Computed values

According to rev-vdW-DF2//r²SCAN+rVV10, the reaction HF(g) → F(surface) + 1/2 H2(g) on F-covered Si(100) at 1.7 F atoms/nm², starting from the clean p(2×2) buckled-dimer surface (1.18 nm² surface cell) (remark: r2SCAN+rVV10 missed its lab check on metals) has an avg. reaction energy, zero to current coverage of -1.88 eV.

At the HSE06-D3(BJ)//r²SCAN+rVV10 with a CCSD(T) cluster correction level, the reaction O-SiHCl2* + H → O-SiCl2* + H2 (hydrogen abstraction by a radical; following O-H* + SiHCl3 → O-SiHCl2* + HCl; the grafted Si is bonded to one O of the surface) on α-cristobalite SiO2(101) slab with 4.9 single Si–OH groups per square nanometer of surface (1.63 nm² supercell) (remark: not checked against measurements) shows an E(TS) − E(adsorbed reactants) of 0.20 eV, an E(TS) − E(separated reactants) of 0.20 eV, a reverse energy barrier from the product state before desorption of 0.72 eV and an overall barrier for reaction and desorption, taken as the largest uphill energy difference from any earlier to any later state of 0.20 eV.

At the r²SCAN-D4//PBE0-D3(BJ) level, the gas-phase reaction Ga(NMe2)(OH)2 → Ga(NMe2)(OH) + OH (remark: not checked against measurements) shows a bond dissociation enthalpy (BDE) at 298 K of 410.8 kJ/mol.

At the transition-state theory on optB88-vdW//r²SCAN+rVV10 (no better than guessing on published processes) level, the initial uptake of bis(ethylcyclopentadienyl)ruthenium after the inhibitor trimethoxy(propyl)silane (100 Pa; a full layer wherever it stays) on bare Ru(0001) versus methylated amorphous SiO2 (a model of SiOCH), with 2.8 Si-CH3 and 1.4 OH per nm² (precursor at 10 Pa) (remark: r2SCAN+rVV10 missed its lab check on sticking probabilities; first steps on ideal surfaces, not a film's selectivity; one patch of a glass that a learned potential made; the limits are for a further step that takes 1 s or no time; the slab may have a lower form; this approach missed its lab check on selectivity; uptake on Ru(0001) is rough; uptake on SiOCH may be too high) shows a lower limit of the common logarithm of the Ru(0001)-to-SiOCH uptake-rate ratio at 150 °C of -2.9 and an upper limit of the log10 uptake-rate ratio Ru(0001)/SiOCH at 150 °C of 0.8.